{"compound": "NiCoCaSi2", "space_group": "I-4m2, tetragonal", "system": "neutral vacant calcium site, 25-atom cell, chemical potentials of the pure elements", "method": "DFT-HSE06", "remark": "doubtful: it includes the strain energy of another functional's geometry", "formation enthalpy [eV]": 3.4}
{"compound": "ordered Si0.5Ge0.5", "space_group": "Imm2, orthorhombic", "system": "neutral vacant germanium site (next to 2 Ge and 2 Si), Ge-rich environment, 32 atoms per supercell", "method": "DFT (LDA)", "formation enthalpy [eV]": 2.8}